Calculated properties

monoclinic SrNi2In2 intermetallic (space group C2/m, No. 12), (110) facet, slab thickness = 11.4 Å by HISS -> average DOS within approximately ±0.2 eV of the Fermi level 0.420 states/eV per atom
tetragonal BaCaZn intermetallic (space group P4/mmm, No. 123), (110) facet, slab thickness = 10.9 Å by SOGGA -> average DOS within approximately ±0.2 eV of the Fermi level 1.141 states/eV per atom
(101) tetragonal Sb2SiV4 surface (space group I4/mcm, No. 140), slab thickness = 10.5 Å by GGA-PBEsol -> average DOS within approximately ±0.2 eV of the Fermi level 0.945 states/eV per atom
tetragonal NbSn2 intermetallic (space group I4/mcm, No. 140), (100) facet, slab thickness = 10.3 Å by SCAN+rVV10 -> average DOS within approximately ±0.2 eV of the Fermi level 0.891 states/eV per atom
Y5AuCu4 (space group P4/mmm) by GGA-PBEsol -> average DOS within approximately ±0.2 eV of the Fermi level 0.607 states/eV per atom, arithmetic mean of the Voigt and Reuss shear moduli 35.23 GPa, VRH Young's modulus 92.23 GPa, elastic tensor component C11 121.9 GPa, elastic tensor component C12 58.01 GPa, elastic tensor component C13 60.98 GPa
(100) rutile IrO2 surface, slab thickness = 11.2 Å by r²SCAN -> average DOS within approximately ±0.2 eV of the Fermi level 0.788 states/eV per atom
tetragonal BaMgZnGa2 intermetallic (space group I-4m2, No. 119), (100) facet, slab thickness = 9.1 Å by GGA-PBEsol -> average DOS within approximately ±0.2 eV of the Fermi level 0.560 states/eV per atom
orthorhombic TaPt2 intermetallic (space group Immm, No. 71), (010) facet, slab thickness = 9.8 Å by GGA-PBEsol -> average DOS within approximately ±0.2 eV of the Fermi level 0.781 states/eV per atom
(11-20) trigonal ordered Ba0.5Sr0.5PtGa surface (space group P-3m1, No. 164), slab thickness = 6.5 Å by r²SCAN -> average DOS within approximately ±0.2 eV of the Fermi level 0.499 states/eV per atom
orthorhombic TiCoGe (titanium cobalt germanide) (space group Pnma, No. 62), (100) facet, slab thickness = 6.1 Å by DFT-LDA -> average DOS within approximately ±0.2 eV of the Fermi level 0.611 states/eV per atom
SrIrNiSb2 (strontium iridium nickel antimonide), (100)-oriented slab, roughly 11 angstroms thick, using the ordered phase's crystallographic axes by optB88-vdW -> average DOS within approximately ±0.2 eV of the Fermi level 0.657 states/eV per atom
tetragonal HfNb2Si2 (hafnium niobium silicide) (space group P4/mbm, No. 127), (100) facet, slab thickness = 10.2 Å by GGA-PBEsol -> average DOS within approximately ±0.2 eV of the Fermi level 0.777 states/eV per atom
tetragonal BaIrNiAs2 (barium iridium nickel arsenide) (space group I-4m2, No. 119), (100) facet, slab thickness = 6.0 Å by GGA-PBEsol -> average DOS within approximately ±0.2 eV of the Fermi level 0.357 states/eV per atom
monoclinic Sr3Mg2Zn7 intermetallic (space group C2/m, No. 12), (100) facet, slab thickness = 9.3 Å by GGA-PBEsol -> average DOS within approximately ±0.2 eV of the Fermi level 0.584 states/eV per atom
tetragonal NiAu2 intermetallic (space group I4/mmm, No. 139), (110) facet, slab thickness = 8.0 Å by GGA-PBEsol (remark: doubtful) -> average DOS within approximately ±0.2 eV of the Fermi level 1.299 states/eV per atom
TaRu intermetallic, (010)-oriented slab, ca. 10 Å thick, outermost ruthenium exchanged for nickel by r²SCAN -> average DOS within approximately ±0.2 eV of the Fermi level 1.146 states/eV per atom
La5CoAu2 (space group Pbam), (010) surface, 12.4 Å film by r2SCAN+rVV10 -> average DOS within approximately ±0.2 eV of the Fermi level 0.939 states/eV per atom
rhombohedral BaLa2Pt intermetallic (space group R-3m, No. 166), (11-20) facet, slab thickness = 4.2 Å by optB88-vdW -> average DOS within approximately ±0.2 eV of the Fermi level 1.365 states/eV per atom
(110) tetragonal CN2NbTi2 surface (space group I4mm, No. 107), slab thickness = 8.6 Å by HSE -> average DOS within approximately ±0.2 eV of the Fermi level 0.282 states/eV per atom
(100) tetragonal ordered Ta0.5Nb0.5C surface (space group P4/nmm, No. 129), slab thickness = 9.4 Å by r²SCAN -> average DOS within approximately ±0.2 eV of the Fermi level 0.357 states/eV per atom
monoclinic HfNbTi2C4 (hafnium niobium titanium carbide) (space group Cm, No. 8), (010) facet, slab thickness = 7.8 Å by r2SCAN+D3(BJ)-ATM -> average DOS within approximately ±0.2 eV of the Fermi level 0.276 states/eV per atom
Hf2NiZnN (space group P4/nmm), (101) surface, 13.0 Å film by vdW-DF3-opt1 -> average DOS within approximately ±0.2 eV of the Fermi level 0.557 states/eV per atom
tetragonal W2Mo5 intermetallic (space group I4/mmm, No. 139), (101) facet, slab thickness = 9.3 Å by GGA-PBEsol (remark: doubtful) -> average DOS within approximately ±0.2 eV of the Fermi level 0.818 states/eV per atom
monoclinic WTi3Mo2C6 (tungsten titanium molybdenum carbide) (space group C2/m, No. 12), (100) facet, slab thickness = 9.2 Å by r²SCAN -> average DOS within approximately ±0.2 eV of the Fermi level 0.384 states/eV per atom